DFT results

## Au4In2Sb (10-11) (R-3m, No. 166), film thickness 9.4 Å
r2SCAN results
density of states within about 0.2 eV of the Fermi level: 0.374 states/eV per atom